Crystal & Symmetry & Theory & Result \\
\hline
TaB (tantalum monoboride) & Cmcm, #63 & DFT-r2SCAN & C44 217 GPa; C55 280 GPa; C66 250 GPa \\
TiRhPtSn & I-4m2 & DFT-r2SCAN & unscreened free-carrier plasma energy ħω_p 2.88 eV; smallest principal value of unscreened ħω_p 2.71 eV; lowest bulk plasmon energy 13.47 eV; solar absorptance of an opaque sample 47 %; fraction of daylight transmitted by a 10-nm-thick film 18 %; hyperbolic bandwidth 0.00 eV \\
V₂CrRh₉ & P4/mmm, #123 & DFT-r2SCAN & volume per atom 13.5 Å³ per atom \\
LaCuSi₃ & Cmmm, #65 & DFT-r2SCAN & mean Bader atomic volume of lanthanum 20.9 Å^3; mean Bader atomic volume of copper 14.3 Å^3; mean Bader atomic volume of silicon 19.1 Å^3 \\